DFT results

## W(110) (clean surface), reaction [C5H7O2]* + Ru(EtCp)2 → EtCp* + [C5H7O2]Ru(EtCp)* (Ru(EtCp)2 = bis(ethylcyclopentadienyl)ruthenium) at a full inhibitor layer of acetylacetone (enol) (bound by Hacac → C5H7O2* + ½ H2; 2.7 per nm²), slab cell with a surface area of 1.48 nm²
optB88-vdW//r²SCAN+rVV10 results
remark: not checked against measurements; from a constrained structure, not a true saddle
ΔE‡ relative to the separated reactants: 4.44 eV
surface reaction barrier starting from the adsorbed state: 5.40 eV

## amorphous InGaZnO_x (In/Ga/Zn molar ratio 1/3/6), O atom (neighbours Ga at 1.86 Å (which has 4 O), Zn at 1.95 Å (4 O), In at 2.15 Å (5 O)), defect-free, melt-quenched sample 1, broadened by 1 eV, energy scale aligned to the experimental peak of ZnO
r²SCAN with half a core hole results
remark: not checked against measurements; a learned potential made the glass
absolute height of the 1st of 4 peaks in the oxygen K-edge absorption spectrum: 0.81 Mb
X-ray absorption cross-section σ at the 2nd of 4 O K-edge peaks: 0.81 Mb
O K-edge XANES peak cross-section (peak 3 of 4): 1.02 Mb
σ$_{abs}$ at the 4th of 4 O K-edge maxima: 0.58 Mb

## gas-phase dissociation ZnMe(hmds)⁻ → Zn(hmds)⁻ + CH3, hmds: bis(trimethylsilyl)amido
ωB97M-V//ωB97X-D3(BJ) results
remark: not checked against measurements; the ion is at best metastable
dissociation energy D_0: 1.37 eV

## AlN, sodium substitutional on aluminum, global-minimum configuration found for each charge state
HSE06 results
remark: not checked against measurements
(1−/2−) defect level above the top of the valence band: 1.84 eV
d(E$_T$ − E$_V$)/dp, -1/-2 level: 3 meV/GPa
pressure dependence of the (-1/-2) level depth below E$_C$, d(E$_C$ − E$_T$)/dP: 41 meV/GPa

## polar orthorhombic Hf$_{0.5}$Zr$_{0.5}$O$_2$ (space group Pca2₁), unstressed, disorder represented by a single Hf$_{16}$Zr$_{16}$O$_{64}$ quasirandom cell
r2SCAN results
remark: not checked against measurements
Hill-averaged bulk modulus: 214 GPa
shear modulus (Voigt–Reuss–Hill average): 113 GPa

## the gas-phase reaction [Mg(tBu)2]2 → 2 Mg(tBu)2
a collision-limit estimate on r²SCAN-D4//PBE0-D3(BJ) results
remark: not checked against measurements
log₁₀ of the upper-bound high-pressure-limit rate coefficient in s⁻¹ at 200 °C: 5.8
log₁₀ of the upper-bound high-pressure-limit rate coefficient in s⁻¹ at 300 °C: 8.3
log₁₀ of the upper-bound high-pressure-limit rate coefficient in s⁻¹ at 400 °C: 10.0

## reaction Ta(N(CH3)2)5(g) + 3/2 [AlH(CH3)2]3(g) → Al3Ta(s) + 3/2 Al(CH3)3(g) + 5 CH3NCH2(g) + 5/2 H2(g) + 9/2 CH4(g)
ωB97M-V with measured sublimation enthalpies and rev-vdW-DF2's formation energy of the solid results
remark: this method missed its lab check
ΔH(298 K) of reaction: 4.23 eV

## α-Al$_2$O$_3$ (R$\bar{3}$c), nitrogen interstitial defect
r²SCAN with HSE06 band edges results
remark: a lower state may be missing; the host's gap may be too narrow
(1+/0) defect level above the top of the valence band: 2.43 eV
donor ionization energy (1+/0): 5.68 eV
acceptor ionization energy (0/1−): 3.95 eV
(0/1−) defect level below the bottom of the conduction band: 4.16 eV

## a shorted capacitor of wurtzite Al0.67Sc0.33N (0001) between Ir(110) electrodes, 8 cation planes thick, ordered alloy with zigzag chains of the rarer cation, fcc Ir strained to fit the film, abrupt single-domain model
TASK on r²SCAN+rVV10 geometries results
remark: the same calculation in r2SCAN+rVV10 missed its lab check; includes any change in the interface's bonding
electron barrier with polarization pointing away from the electrode minus that with it pointing toward the electrode: 0.70 eV

## clean Si(001)-2x1, rebonded SB-stepped, reaction H2O(g) → OH* + H* (dissociative adsorption) at two neighbouring rebonded atoms at a step's foot (bare Si and bare Si), lateral cell area of 4.73 nm²
rev-vdW-DF2//r²SCAN+rVV10 results
remark: not checked against measurements; the steps were kept buckled, though a level form with spins is lower in some methods
E$_{ads}$ of the unreacted molecule (negative = bound): -0.80 eV

## N on O's site in amorphous In-Ga-Zn oxide (In:Ga:Zn = 2:1:1), at an O site originally bonded to In at 2.10 Å, In at 2.17 Å, In at 2.19 Å, In at 2.38 Å, Fermi level at the conduction band minimum, against ½N2 and ½O2
HSE06 results
remark: a learned potential made the glass; not checked against measurements, and a related check on crystals missed; one site in one model
energy required to form the defect in charge state -1: 3.59 eV

## gas-phase dissociative electron attachment e⁻ + TiCp2Me2 → TiCp2Me⁻ + CH3
r²SCAN-D4//ωB97X-D3(BJ) results
remark: not checked against measurements
thermochemical threshold at 0 K: 1.28 eV

## β-Si$_3$N$_4$ (P6$_3$/m), nitrogen monovacancy, charge 0, spin 1/2, on the N site with 3 Si at a mean 1.73 Å, about Cs symmetry, nucleus: Si with 3 N at 1.73 to 1.74 Å, with the most spin
PBEsol on HSE06 geometries results
remark: the isotropic part lacks core polarization
²⁹Si a$_{iso}$: -740 MHz
anisotropic part b of the silicon-29 hyperfine interaction (where A∥ = a + 2b): -43.8 MHz

## first transition state in the aqueous oxidation of the Si-Si bond of SiF-Si at a corner of a ten-atom cage cut from silicon and capped with H, as on a (111) face (a cluster model of silicon) by peracetic acid, 3 further explicit waters, etchant at 1 mol/L, multistep oxidation; at this point: Si-O forms and H transfer
B3LYP-D4/C-PCM results
distance between the central Si and the leaving Si: 2.411 Å
abs(ν$_{imag}$): 108 cm⁻¹
forming Si–O bond distance: 2.211 Å
attack angle relative to the bond to the leaving group: 170 °

## amorphous InGaZnO$_4$ surface with OH at an areal density of 6.9 nm⁻², surface Zn atom (bonded to 4 O; 2.6 Å below the adsorbate-free surface's top heavy atom) beside the adsorbed product of the step O-H* + O-HfCl3* → (O)2HfCl2* + HCl (earlier: HfCl4 binds at O-H and loses Cl as HCl), surface coverage 0.86 nm⁻²
PBEsol ΔSCF on r²SCAN+rVV10 geometries results
remark: its lab check passed, but had no case like this; one small patch, and a learned potential made the glass; the surface is metastable, as it has a lower form; its calibration, in a metal, may not carry over; the product may have lower forms
Zn 2p3/2 binding energy (referenced to the vacuum level of the adsorbate-free surface, calibrated to one measured line): 1025.93 eV

## loss of H⁺ from [Fe(C$_6$H$_4$O$_2$)(H$_2$O)$_4$]⁺ to give [Fe(C$_6$H$_4$O$_2$)(OH)(H$_2$O)$_3$] in water, ligand, in any protonation state: catecholate
r²SCAN-D4/SMD//B3LYP-D4 with 12 explicit outer waters results
remark: the same calculation in ωB97M-V/SMD missed its lab check; the method's mean absolute error on like measurements is 2.6 log units; a ligand is largely a radical, so the oxidation state is only formal
acid dissociation exponent at 25 °C: 5.7

## In-Zn-O in the amorphous phase (In:Zn at. ratio 1:2), O atom (neighbours Zn at 1.89 Å (which has 2 O), Zn at 2.00 Å (4 O), Zn at 2.00 Å (4 O), Zn at 2.02 Å (4 O); 3.13 Å from the defect) at an O vacancy (charge +1; the missing O was bonded to 1 In and 3 Zn; nearest metals Zn at 1.9 Å, Zn at 2.5 Å, In at 2.5 Å, Zn at 2.7 Å and Zn at 3.0 Å)
LAK on r²SCAN geometries results
remark: not checked against measurements; a learned potential made the glass; this form is never the stable one in HSE06
¹⁷O a$_{iso}$: -34.0 MHz
smallest-magnitude principal component of the oxygen-17 hyperfine interaction: -24.0 MHz
intermediate-magnitude principal value of the ¹⁷O hyperfine tensor: -24.2 MHz
largest-magnitude principal value of the ¹⁷O hyperfine tensor: -53.7 MHz

## the bcc Mo(110) / 3.6 H atoms per nm² / bcc Mo(110) junction, listed from the bottom up, close-packed rows parallel
r²SCAN + Landauer transport results
remark: this method missed its lab check on sharp joins of pure metals; an idealized interface
RA: 0.107 fΩ m²
electron reflection coefficient R (mean): 11.0 %
specific Landauer conductance (per unit area): 1.029 ×10¹⁵ S/m²

## a-SiO$_2$ slab with 4.1 surface OH per nm², bis(cyclopentadienyl)dimethylhafnium adsorbed on a full inhibitor layer of butylphosphonic acid (bound by BuPO3H2 + OH* → PC4H10O3* + H2O; 3.4 per nm²), less one molecule per cell,, slab cell with a surface area of 1.45 nm²
HSE06-D3(BJ)//r²SCAN+rVV10 results
remark: not checked against measurements; one patch of a glass that a learned potential made; the slab has a lower form
ΔE$_{ads}$ for the molecularly adsorbed state (negative = stable): -0.91 eV

## adsorbate-free Ag(111) surface, ordered monolayer of the thiol C11H24S (R-SH → RS* + ½ H2, R = undecyl)
optB88-vdW on rev-vdW-DF2 geometries results
remark: not checked against measurements; without the metal adatoms that real thiolates bind; a small difference, which magnifies errors
reaction energy ΔE$_r$ per molecule inserted into the monolayer (from 3.97 to 4.63 molecules/nm², negative if downhill): -2.1 eV
reaction energy ΔE$_r$ per molecule inserted into the monolayer (from 4.63 to 5.56 molecules/nm², negative if downhill): -1.7 eV

## LaPd$_5$ (P6/mmm), crystal structure from r2SCAN
r²SCAN + spin-orbit coupling results
ballistic conductance per unit area across the (0001) plane: 0.725 ×10¹⁵ S/m²
ballistic conductance per unit area across the (10$\bar{1}$0) plane: 0.482 ×10¹⁵ S/m²
ballistic conductance per unit area across the (11$\bar{2}$0) plane: 0.491 ×10¹⁵ S/m²
ballistic conductance per unit area across the (10$\bar{1}$1) plane: 0.683 ×10¹⁵ S/m²

## Nb3Au2 (I4/mmm), r2SCAN structure
r²SCAN + Boltzmann transport with a constant mean free path results
remark: this method missed its lab check
low-field Hall coefficient R$_0$ for H ∥ a at T = 295 K: 1.33 ×10⁻¹⁰ m³/C
low-field ordinary Hall coefficient R$_H$ at 295 K for B ∥ c: 1.47 ×10⁻¹⁰ m³/C
orientationally averaged weak-field ordinary Hall coefficient at 295 K: 1.38 ×10⁻¹⁰ m³/C

## wurtzite ZnO with Li on 4.17% of the cation sites and Sc on 4.17% of the cation sites, stress-free, one quasi-random Zn44Li2Sc2O48 cell, single domain
PBEsol results
remark: not checked against measurements
stress-form piezoelectric constant (e33): 1.30 C/m²
stress-form piezoelectric constant (e31): -0.63 C/m²
stress-form piezoelectric constant (e15): -0.47 C/m²
clamped-film piezoelectric coefficient e$_{31}$,f: -1.31 C/m²

## Cu (Fm-3m), Mo on Cu's site at the 1/2⟨110⟩ edge dislocation, Burgers vector 1/2⟨110⟩, line along ⟨112⟩, glide plane (111), one defect per 8.7 Å of line
PBEsol results
Mo nearest-neighbour distance in bulk: 2.56 Å
q_Löwdin(Mo), bulk: -0.52 e

## CH$_2$(ads) → CH(ads) + H(ads) on Si-terminated NiSi$_2$(111)
RPBE//rev-vdW-DF2 results
E$_a$ from the adsorbed reactant: 1.54 eV

## zinc-blende AlAs (F-43m), C on As's site next to a vacancy of As, in its lowest form at each charge
HSE06 results
remark: not checked against measurements
change in charged-state formation energy at E$_F$ = VBM, q = +2, hydrostatic ΔV/V = -1.5%: -92 meV
change in charged-state formation energy at E$_F$ = VBM, q = +2, hydrostatic ΔV/V = +1.5%: 82 meV
formation energy shift for q = +2 at E$_F$ = E$_V$ under -2% in-plane biaxial strain on (001), energetically preferred orientation: -66 meV
formation energy shift for q = +2 at E$_F$ = E$_V$ under +2% in-plane biaxial strain on (001), energetically preferred orientation: 259 meV
E$_{form}$(ε = -1%) − E$_{form}$(ε = 0), uniaxial σ ∥ [110], q = +2, E$_F$ = E$_V$, lowest-energy orientation: 77 meV
E$_{form}$(ε = +1%) − E$_{form}$(ε = 0), uniaxial σ ∥ [110], q = +2, E$_F$ = E$_V$, lowest-energy orientation: 46 meV

## Ru(0001) (clean surface), reaction MoO2Cl2 → MoO2Cl* + Cl* at a full inhibitor layer of ethanol (bound by EtOH → C2H5O* + ½ H2; 5.7 per nm²), 1.57 nm² slab cell, gas phase at 10 Pa
transition-state theory on optB88-vdW//r²SCAN+rVV10 results
remark: not checked against measurements; from a constrained structure, not a true saddle; the adsorbed precursor is ionized, so this holds only at about one per cell; the inhibitors move aside, over an unknown barrier; the top may be a constrained point on the way into the layer; with estimated vibrations
log10 of the net rate per site in s⁻¹ at 250 °C, ignoring competing reactions: -1.0
log10 of the net rate per site in s⁻¹ at 400 °C, ignoring competing reactions: -1.4
log10 of the net rate per site in s⁻¹ at 550 °C, ignoring competing reactions: -3.4

## detachment of C$_2$H$_5$ from surface-bound Al(C$_2$H$_5$), with both C$_2$H$_5$ and Al staying adsorbed, on Al/Ni-terminated NiAl(110)
r²SCAN+rVV10//rev-vdW-DF2 results
remark: this method puts whole depositions too far uphill
energy change of the surface reaction, each species adsorbed on its own: 1.50 eV

## gas-phase reaction Ag(C5Me5) → Ag + C5Me5
a collision-limit estimate on CCSD(T)//PBE0-D3(BJ) results
remark: not checked against measurements
log₁₀ of the upper-bound high-pressure-limit rate coefficient in s⁻¹ at 200 °C: 3.0
log₁₀ of the upper-bound high-pressure-limit rate coefficient in s⁻¹ at 300 °C: 5.5
log₁₀ of the upper-bound high-pressure-limit rate coefficient in s⁻¹ at 400 °C: 7.2

## lanthanum-doped wurtzite ZnO (12.5% of the cation sites) with 6.25% compensating cation vacancies, unstressed, disorder represented by a single Zn$_{39}$La$_6$O$_{48}$ quasirandom cell
HSE06 results
remark: not checked against measurements
thickness-mode electromechanical coupling coefficient kt²: 6.6 %

## amorphous In2O3, O atom (bonded to 4 In; 3.33 Å from the defect) at an O vacancy (charge 0; the missing O was bonded to 4 In; nearest metals In at 1.6 Å, In at 2.1 Å, In at 2.1 Å and In at 2.7 Å)
LAK on r²SCAN geometries results
remark: such values missed their lab check; a learned potential made the glass; it may ionize in a larger cell
C_Q(¹⁷O): 1.69 MHz

## A-La$_2$O$_3$, hafnium substitutional on lanthanum
r2SCAN results
remark: this charge state isn't settled
net atomic charge of Hf from Bader analysis, defect charge state +1: 2.68 e
net atomic charge of Hf from Bader analysis, defect charge state -1: 1.82 e